monoclinic ordered Sn₀.₅Si₁.₅GeC in Pm, monoclinic, Bi_Sn defect (site 1 of 2), 1 out of 4
functional: r2SCAN meta-GGA
lattice constant a: 6.323 Å
lattice constant b: 3.617 Å
lattice constant c: 12.10 Å
mean distance from the doped site to its 3 nearest neighbours: 2.367 Å
change in volume per atom: 1.584 %